Simulation summary

MgPdF$_6$(10$\bar{1}$0) (R$\bar{3}$, #148), thickness t = 4.3 Å | DFT-r2SCAN | computed band gap E$_g$: 0.55 eV
MgPtPdGe (F-43m) | DFT-HSE06 | computed band gap E$_g$: 0.00 eV
TaNb6In (Pm-3), Ag substituting for In, 1 in 4 | DFT-r2SCAN | lattice parameter a: 5.281 Å | ⟨d⟩ from the doped site to its 12 NNs: 2.939 Å | per-atom volume change ΔV/V$_0$: -0.481 %
famatinite-type In$_{0.25}$Ga$_{0.75}$P, neutral vacant In site, 32-atom simulation cell, with respect to the elemental phases | optPBE-vdW | formation enthalpy: 3.73 eV
Rb$_2$TeO$_2$F$_4$(1 1 0) (C2/m, #12), thickness t = 15.6 Å | DFT-PBEsol | ionization potential: 5.78 eV
YPd7Si2 (I4/mmm), (100) surface, 4.0 Å film | HSE12 | computed band gap E$_g$: 0.00 eV
ZrTi$_5$NbN$_7$ (Cm, #8), Se atom occupying a N lattice site (site 1 of 7), 1 out of 21 | DFT-PBEsol | ΔE$_{sub}$: 4.26 eV
Y5Sc3 (P4mm), neutral Sc interstitial, 32-atom cell | TASK | density of states within about 0.4 eV of the Fermi energy: 1.407 states/eV per atom
RhPdAs(1 0 0) (P4/nmm, #129), thickness t = 7.7 Å | HISS | computed band gap E$_g$: 0.00 eV
Pd$_6$CuSn$_2$ (P4$_2$/mnm, #136), In atom occupying a Pd lattice site (13-fold site), 1 out of 24 | DFT-HSE06 (remark: doubtful: it includes the strain energy of another functional's geometry) | ΔE$_{sub}$: 0.89 eV
AlB2-type YB2 (P6/mmm), (10-11) surface, 11.4 Å film | DFT-HSE06 | computed band gap E$_g$: 0.00 eV; vs experiment: bulk YB2 (P6/mmm): band gap = 0 eV (metallic, no gap)
Pd$_8$Te (I4/mmm, #139) | DFT-HSE06 | density of states within about 0.2 eV of the Fermi energy: 0.639 states/eV per atom
Al$_2$Ga$_3$N$_3$As$_2$ (C2, #5) | WC (remark: doubtful: it includes the strain energy of another functional's geometry) | alloy formation enthalpy from the C2 parent compounds Al$_5$N$_3$As$_2$ and Ga$_5$N$_3$As$_2$: -38.94 meV per atom
ordered In$_{0.4}$Ga$_{0.6}$P$_{0.4}$Sb$_{0.6}$ (Cm, #8), Mg atom occupying an In lattice site (next to 2 P and 2 Sb), 1 out of 6 | DFT-PBEsol (remark: doubtful) | ΔE$_{sub}$: -0.38 eV
NbIr$_3$AlSi (I4/mmm, #139) | DFT-r2SCAN | density of states within about 0.4 eV of the Fermi energy: 0.273 states/eV per atom | alloy formation enthalpy from the P4/mmm parent compounds NbIr$_3$Al$_2$ and NbIr$_3$Si$_2$: -39.33 meV per atom
Au$_7$Al$_5$ (C2/m, #12), Tl atom occupying an Al lattice site (12-fold site), 1 out of 15 | DFT-PBEsol | ΔE$_{sub}$: 1.58 eV
Ti2RhCuAl8 (P4/mmm), Hg substituting for Al (next to 5 Al, 2 Rh and 2 Ti), 1 in 16 | optB86b-vdW | density of states within about 0.4 eV of the Fermi energy: 0.535 states/eV per atom
Ti3Mo2Si3 (Amm2) | DFT-HSE06 | density of states within about 0.4 eV of the Fermi energy: 0.486 states/eV per atom
NiAu$_6$Cu$_5$ (Immm, #71) | EAM (force field) | incompressibility: 123 GPa
CdZn3S2Te2 (R3m), In substituting for Zn (next to 1 S and 3 Te), 1 in 12 | DFT-r2SCAN | computed largest gap near E$_F$: 0.228 eV | computed energy gap between occupied and unoccupied states: 0.000 eV
Hf3Ti2W3C4 (P3m1), neutral Hf vacancy (site 2 of 3), 48-atom cell | DFT-HSE06 (remark: doubtful: the cells may differ in a second way, such as a distortion that only some of them made, so their differences needn't come from the stated change) | density of states within about 0.4 eV of the Fermi energy: 0.475 states/eV per atom
NbMo$_3$S$_7$Se (Pm, #6) | r2SCAN+D3(BJ) (remark: doubtful) | density of states within about 0.4 eV of the Fermi energy: 0.255 states/eV per atom
Ti6ZnAs2 (P31m), neutral As vacancy, 54-atom cell | HSE12 | density of states within about 0.4 eV of the Fermi energy: 0.483 states/eV per atom
Y$_3$Sc$_2$InN$_6$(1 0 0) (C2/m, #12), thickness t = 15.0 Å | DFT-PBEsol | electron affinity (EA): 2.98 eV
ordered Hg$_{0.4}$Zn$_{0.6}$S$_{0.8}$Se$_{0.2}$(1 0 0) (I$\bar{4}$m2, #119), thickness t = 7.9 Å | DFT-PBEsol | specific surface energy: 0.36 J/m2
Ga$_2$BN$_2$As (Imm2, #44) | MVS | electron effective mass: 0.33 m0
IrCoPbO$_6$ (P312, #149), neutral vacant O site, 27 atoms/cell | DFT-r2SCAN | mean radial displacement of the defect's first coordination shell (positive outward): 0.102 Å | maximum host-atom displacement Δr$_{max}$: 0.335 Å
Mo$_2$VSnS$_8$ (P3m1, #156), Bi atom occupying a Mo lattice site (site 1 of 2), 1 out of 6 | DFT-r2SCAN (remark: doubtful: it includes the strain energy of another functional's geometry) | ΔE$_{sub}$: 4.52 eV
ordered MoS$_{0.5}$SeTe$_{0.5}$ (P3m1, #156), Cl atom occupying a Se lattice site (site 1 of 2), 25% Cl-doped | r2SCAN+rVV10 | total spin magnetic moment of the cell: 1 μ_B | largest on-site spin moment: 0.863 μ_B
Fe7Co2 (P-3m1), (0001) surface, 21.8 Å film | DFT-HSE06 (remark: doubtful: it includes the strain energy of another functional's geometry) | specific surface energy: 2.56 J/m2
YRuIn$_3$ (Pm$\bar{3}$m, #221), neutral vacant Y site, 30 atoms/cell | DFT-r2SCAN | density of states within about 0.4 eV of the Fermi energy: 0.476 states/eV per atom
Ti2NiZn5 (I4/mmm), neutral Ti-on-Zn antisite (next to 4 Ni and 8 Zn), 32-atom cell, from the pure elements | DFT-PBEsol | formation enthalpy: 0.00 eV